Calculated properties

r2SCAN+U run on Cu2FeO2(BO3) [P21/c], plane: (0 1 0), along: 1 0 0 finished: τ_ideal = 7.1 GPa, shear strain at maximum shear stress = 19 %